{"compound": "LaMoO4(010)", "space_group": "#15", "system": "film thickness 11.4 Å", "method": "r2SCAN", "E_vac − E_CBM [eV]": 3.3}
{"compound": "Ir4Sb4SeS3", "space_group": "#146", "method": "revM11", "calculated band-gap energy [eV]": 7.0}
{"compound": "rubidium calcium trichloride(11-20)", "space_group": "#161", "system": "film thickness 3.8 Å", "method": "BEEF-vdW", "ionisation energy [eV]": 7.0}
{"compound": "Ta4Al5", "space_group": "I4/mmm", "method": "PBEsol", "elastic stiffness c33 [GPa]": 251.3, "elastic stiffness c44 [GPa]": 92.10, "ν (Hill average)": 0.269, "longitudinal wave speed c_L in a polycrystal [km s⁻¹]": 5.247, "polycrystalline transverse sound velocity [km s⁻¹]": 2.950, "θ_D^el [K]": 386.5}
{"compound": "K2MgGeSe4(001)", "space_group": "#121", "system": "film thickness 10.0 Å", "method": "PBEsol", "E_vac − E_CBM [eV]": 4.7}
{"compound": "Pt3Cu4", "space_group": "#160", "method": "PET-OMat-S (machine-learned potential)", "formation energy from the elements [eV/atom]": -0.1}
{"compound": "Mn2Ag2AsS6(110)", "space_group": "#12", "system": "film thickness 15.2 Å", "method": "PBEsol+DMFT", "remark": "not the ground state", "maximum long-time d-shell magnetic moment in the paramagnetic phase [Bohr magnetons]": 3.814, "max. instantaneous d moment [Bohr magnetons]": 3.947}
{"compound": "GeSi3(100)", "space_group": "#59", "system": "H-passivated thin film, t = 7.8 Å", "method": "PBEsol", "ionisation energy [eV]": 4.6}
{"compound": "Hf2PtSe4Te2", "system": "Sb substituting for Te (next to 2 Hf and 1 Pt) in a sheet, 1 in 10", "method": "r2SCAN", "remark": "doubtful", "electron work function [eV]": 4.8}
{"compound": "LaY2In", "space_group": "#119", "method": "PBEsol", "B_0 [GPa]": 48}
{"compound": "Co2AuSe4", "space_group": "#141", "system": "neutral gold monovacancy, supercell of 28 atoms", "method": "PBEsol", "mean density of states in a window of roughly ±0.4 eV centred on E_F [states/eV per atom]": 0.533}
{"compound": "rock-salt yttrium mononitride", "space_group": "#225", "system": "substitutional scandium on the yttrium site, sublattice concentration 1/16", "method": "r2SCAN", "substitutional energy [eV]": 0.1}
{"compound": "AlIn2B3P3Sb3", "space_group": "#157", "method": "HSE06", "polycrystalline transverse sound velocity [km s⁻¹]": 3.381, "θ_D^el [K]": 405.3}
{"compound": "Ti2Rh(110)", "space_group": "#139", "system": "film thickness 8.6 Å", "method": "PBEsol", "electron work function [eV]": 4.2}
{"compound": "TaNb3Ru4(110)", "space_group": "#123", "system": "film thickness 8.6 Å", "method": "HSE12s", "calculated band-gap energy [eV]": 0.0}
{"compound": "Ag2CuIn4", "space_group": "#12", "method": "LDA", "remark": "doubtful: it includes the strain energy of another functional's geometry", "formation energy from the elements [eV/atom]": 0.0}
{"compound": "Sc6N5", "space_group": "#12", "method": "r2SCAN", "θ_D^el [K]": 818.0}
{"compound": "germanium(II) iodide", "space_group": "#164", "system": "sheet, N = 4 layers", "method": "r2SCAN+rVV10", "E_vac − E_CBM [eV]": 3.7}
{"compound": "Ir2As2TeSe", "space_group": "#4", "method": "r2SCAN", "remark": "doubtful", "electron effective mass m* [m0]": 0.35}
{"compound": "Y8CP3S4", "space_group": "R-3m", "system": "Bi substituting for Y (next to 1 C, 2 P and 3 S), 1 in 16", "method": "r2SCAN", "mean density of states in a window of roughly ±0.4 eV centred on E_F [states/eV per atom]": 0.271}
{"compound": "MnNiSe3", "space_group": "R-3", "method": "optB88-vdW", "remark": "not the ground state", "magnetization M [Bohr magnetons per atom]": 0.4}
{"compound": "aluminium nitride", "space_group": "#160", "system": "neutral nitrogen monovacancy (site 1 of 5), 70-atom host supercell, N-rich regime", "method": "r2SCAN", "ΔE_f [eV]": 6.5}
{"compound": "Ga8TeSe5S2", "space_group": "#1", "system": "substitutional phosphorus on the sulfur site (site 1 of 2), sublattice concentration 1/4", "method": "r2SCAN+D3(BJ)", "remark": "doubtful: the moment doesn't fit the electron count, so bands are partly filled on this k-mesh", "total spin magnetic moment of the cell [Bohr magnetons]": 0.556, "highest spin magnetic moment among all atomic sites [Bohr magnetons]": 0.085}
{"compound": "ScAuAg", "system": "(100) film, approximately 9 Å thick", "method": "HSE06", "mean density of states in a window of roughly ±0.2 eV centred on E_F [states/eV per atom]": 0.415}